DFT results

## trigonal Nb3VC3Si (P3m1, no. 156), -3% [1-100] uniaxial strain, lateral dimensions fixed
r2SCAN meta-GGA results
average distance from each atom to its closest neighbor: 2.188 angstrom
smallest first-neighbour distance of carbon: 2.010 angstrom
longest C–X distance (X = first-shell neighbor): 2.234 angstrom

## tetragonal NiCuAl2 (P4/mmm, no. 123)
SevenNet-0 (machine-learned potential) results
remark: doubtful: it relaxed to a cell whose proportions differ from the given one's by over 8%
Voigt–Reuss–Hill shear modulus: 25.54 GPa
Young's modulus (Voigt–Reuss–Hill average): 72.53 GPa
c11: 216.7 GPa
c12: 122.6 GPa
c13: 138.2 GPa
c33: 151.5 GPa